First-principles data

| compound | space group | theory | result |
|---|---|---|---|
| monolayer WS2 on 1T-TaS2 | - | r²SCAN+rVV10 | vacuum level with the sheet relative to that without it -0.124 eV |
| OsKOF4 | C2/m | r2SCAN | EFG Vzz (Os) -34.7 ×10²¹ V/m²; ηQ(Os) 0.28 |